When an orthorhombic cobalt digermanide (110)/hexagonal indium nitride (11$\bar{2}$0) stack is calculated with r2SCAN+rVV10 with HSE06 band edges (remark: this method failed a lab check: a barrier's change between two metals on one substrate), the n-type Schottky barrier is -0.69 eV and the p-type Schottky barrier is 1.37 eV.